Simulation summary

an O vacancy near the interface of Al2O3 on Ga-terminated GaSb(001), 0.2 Å into the amorphous Al2O3 from interface 1, the upper cation-terminated (001) face of GaSb against Al2O3, total charge +1, reaction: H in the O vacancy → the vacancy + H on a nearby anion
functional: r²SCAN + harmonic transition-state theory
remark: one path at one site in one model; only H's modes are counted; no tunnelling; not checked against measurements
kinetic isotope effect on the forward rate, hydrogen over deuterium (at 125 °C): 1.5
kinetic isotope effect on the forward rate, hydrogen over deuterium (at 400 °C): 1.5

O vacancy near the interface of amorphous SiO2 on single-layer MoS2, 4.5 Å into the amorphous SiO2 from interface 1, total charge 0, reaction: Si-Si + H2 → Si-H + H-Si
functional: r²SCAN+rVV10 + harmonic transition-state theory
remark: one path at one site in one model; may include a change elsewhere in the stack; only H's modes are counted; no tunnelling; not checked against measurements
kinetic isotope effect on the forward rate, hydrogen over deuterium (at 125 °C): 1.7
kinetic isotope effect on the forward rate, hydrogen over deuterium (at 400 °C): 1.9
kinetic isotope effect on the reverse rate, hydrogen over deuterium (at 125 °C): 2.9
kinetic isotope effect on the reverse rate, hydrogen over deuterium (at 400 °C): 2.0